crystal; system; functional; remark; result
organosilica glass (SiCOH) with Si:CH3 = 3:1 (model composition Si30C10O55H30); reaction Si-O + HBr → Si-Br + H-O of one molecule with one Si-O bond, at one 1.63 Å bond picked for a low product, with the attacked Si bonded to 3 O and 1 C, and the leaving O to 2 Si at an angle of 151° to the bond, in the product; r2SCAN+rVV10; the glass is a bond-switching model; "distance of the departing oxygen atom from the attacked silicon atom 4.24 Å; distance of the molecule's bromine atom from the attacked silicon atom 2.24 Å; distance between the attacking molecule's bromine and the transferring hydrogen 2.50 Å; distance d(O–H) between the leaving and transferred atoms 0.97 Å"
amorphous HfSiO4; reaction Si-O + CH3OH → Si-OCH3 + H-O of one molecule with one Si-O bond, at one 1.59 Å bond picked for a low product, with the attacked Si bonded to 4 O, and the leaving O to 1 Si and 1 Hf at an angle of 103° to the bond, in the product; r2SCAN+rVV10; "a learned potential made the glass; other bonds change too"; "distance of the departing oxygen atom from the attacked silicon atom 3.59 Å; distance of the molecule's oxygen atom from the attacked silicon atom 1.63 Å; distance between the attacking molecule's oxygen and the transferring hydrogen 2.59 Å; distance d(O–H) between the leaving and transferred atoms 0.97 Å"
Si32C16O48H32 model of organosilicate glass (SiCOH) in which one bridge in four is CH2; reaction Si-O + H2S → Si-SH + H-O of one molecule with one Si-O bond, in the product state for one 1.63 Å bond selected for its low-energy transition state, attacked Si coordinated to 3 O and 1 C, leaving O to 2 Si at 138° to that bond; r2SCAN+rVV10; the glass is a bond-switching model; "distance of the departing oxygen atom from the attacked silicon atom 3.87 Å; distance of the molecule's sulfur atom from the attacked silicon atom 2.11 Å; distance between the attacking molecule's sulfur and the transferring hydrogen 2.07 Å; distance d(O–H) between the leaving and transferred atoms 0.98 Å"
a-SiOₓ (x = 1.75, Si40O70 model); reaction Si-O + HBr → Si-Br + H-O of one molecule with one Si-O bond, at one 1.65 Å bond picked for a low transition state, with the attacked Si bonded to 3 O and 1 Si, and the leaving O to 2 Si at an angle of 135° to the bond, at the transition state; r2SCAN+rVV10; the glass is a bond-switching model; "distance of the departing oxygen atom from the attacked silicon atom 2.19 Å; distance of the molecule's bromine atom from the attacked silicon atom 2.48 Å; distance between the attacking molecule's bromine and the transferring hydrogen 2.23 Å; distance d(O–H) between the leaving and transferred atoms 0.98 Å"
amorphous phosphosilicate with a 1:8 phosphorus-to-silicon atom ratio (represented by Si32P4O74); reaction Si-O + H2S → Si-SH + H-O of one molecule with one Si-O bond, in the final state of the reaction at Si in 4-fold O coordination, cleaving a typical 1.62 Å bond to O that linked 2 Si at an angle of 148°; r2SCAN+rVV10; the glass is a bond-switching model; "distance of the departing oxygen atom from the attacked silicon atom 3.01 Å; distance of the molecule's sulfur atom from the attacked silicon atom 2.12 Å; distance between the attacking molecule's sulfur and the transferring hydrogen 2.81 Å; distance d(O–H) between the leaving and transferred atoms 0.97 Å"
amorphous La2Si2O7; reaction Si-O + H2 → Si-H + H-O of one molecule with one Si-O bond, at one 1.63 Å bond picked for a low transition state, with the attacked Si bonded to 4 O, and the leaving O to 1 Si and 2 La at angles of 99° and 124° to the bond, in the product; r2SCAN+rVV10; "a learned potential made the glass; other bonds change too"; "distance of the departing oxygen atom from the attacked silicon atom 2.94 Å; interatomic distance from the attacked Si center to the attacking H of the reacting molecule 1.52 Å; distance between the molecule's attacking and transferred hydrogen atoms 3.64 Å; distance d(O–H) between the leaving and transferred atoms 0.98 Å"
amorphous TiSi2O6; reaction Si-O + H2O → Si-OH + H-O of one molecule with one Si-O bond, at one 1.64 Å bond picked for a low product, with the attacked Si bonded to 4 O, and the leaving O to 1 Si and 1 Ti at an angle of 140° to the bond, with the molecule beside it, before it reacts; r2SCAN+rVV10; "a learned potential made the glass; other bonds change too"; "distance of the departing oxygen atom from the attacked silicon atom 1.65 Å; distance of the molecule's oxygen atom from the attacked silicon atom 4.93 Å; distance between the attacking molecule's oxygen and the transferring hydrogen 0.99 Å; distance d(O–H) between the leaving and transferred atoms 4.83 Å"